First-principles data

PBEsol on HSE06 geometries predicts that a Mg vacancy (VMg) in magnesium monoxide (MgO) (charge +2, spin 2, about D4h symmetry, nucleus: Mg with 6 O at 2.06 to 2.13 Å, 2.13 Å from the atom with the most spin, mean of 4 alike) (remark: HSE06, which gave the structure, may spread the hole too far; not a gapped ground state in this method; the isotropic part lacks core polarization) has an A_iso(²⁵Mg) of 0.96 MHz and an axial component b of the ²⁵Mg hyperfine tensor (A∥ = A_iso + 2b) of 0.06 MHz.